First-principles data

Compound, Space group, Theory, Density of states N(E) averaged over approximately E_F ± 0.2 eV [states/eV per atom]
B4 Ta1 W3, "Pmm2, #25", DFT (r2SCAN), 0.338